First-principles data

| Crystal | Space group | Functional | Result |
|---|---|---|---|
| Fr2LiScBr2Cl4 | I4/mmm | DFT-PBEsol | elastic constant C13 15.52 GPa; elastic constant C33 38.86 GPa; elastic constant C44 13.71 GPa; Poisson's ratio (Hill average) 0.288; longitudinal speed of sound in a polycrystal 2.811 km/s; transverse speed of sound in a polycrystal 1.535 km/s |
| LiIrS2 | P-3m1 | DFT-PBEsol | elastic constant C13 38.78 GPa; elastic constant C33 89.05 GPa; elastic constant C44 31.67 GPa; Poisson's ratio (Hill average) 0.261; longitudinal speed of sound in a polycrystal 4.481 km/s; transverse speed of sound in a polycrystal 2.548 km/s |
| AlB2-type ScB2 | P6/mmm | DFT-PBEsol | elastic constant C13 78.45 GPa; elastic constant C33 378.3 GPa; elastic constant C44 196.5 GPa; Poisson's ratio (Hill average) 0.122; longitudinal speed of sound in a polycrystal 11.21 km/s; transverse speed of sound in a polycrystal 7.357 km/s |
| ZrSn3S8 | R-3m | DFT-PBEsol | elastic constant C13 18.21 GPa; elastic constant C33 77.48 GPa; elastic constant C44 21.37 GPa; Poisson's ratio (Hill average) 0.241; longitudinal speed of sound in a polycrystal 4.122 km/s; transverse speed of sound in a polycrystal 2.407 km/s |
| Al4P3As | P-4m2 | DFT-PBEsol | elastic constant C13 62.93 GPa; elastic constant C33 122.1 GPa; elastic constant C44 57.70 GPa; Poisson's ratio (Hill average) 0.273; Vickers hardness (empirical estimate) 6.703 GPa; longitudinal speed of sound in a polycrystal 7.223 km/s |
| TiGaAl2 | I4/mmm | DFT-HSE06 | elastic constant C13 43.94 GPa; elastic constant C33 234.1 GPa; elastic constant C44 92.47 GPa; Poisson's ratio (Hill average) 0.184; longitudinal speed of sound in a polycrystal 7.220 km/s; transverse speed of sound in a polycrystal 4.493 km/s |
| MgCd3Zn3Se7 | R3m | DFT-PBEsol | elastic constant C13 37.89 GPa; elastic constant C33 98.02 GPa; elastic constant C44 16.18 GPa; Poisson's ratio (Hill average) 0.345; longitudinal speed of sound in a polycrystal 3.938 km/s; transverse speed of sound in a polycrystal 1.916 km/s |
| CuAl3As2Se2 | P-4m2 | DFT-PBEsol | elastic constant C13 57.31 GPa; elastic constant C33 100.6 GPa; elastic constant C44 43.02 GPa; Poisson's ratio (Hill average) 0.300; longitudinal speed of sound in a polycrystal 5.248 km/s; transverse speed of sound in a polycrystal 2.803 km/s |